DFT results

According to DFT-PBEsol, Si2 Ta1 Zr1 (P2$_1$/m, no. 11) (-2.4% uniaxial strain along [001]) has a lattice constant a of 5.151 Å, a b of 3.807 Å, a c lattice constant of 6.494 Å, a calculated density of 8.567 g/cm^3, a mean distance to the closest neighbouring atom of 2.541 Å and a d$_{min}$(Ta–first shell) of 2.620 Å.

According to DFT-PBE, Al6P5N (P31m) has a transverse wave speed c$_T$ in a polycrystalline solid of 4.560 km/s and a Debye temperature from elastic constants of 566.6 K.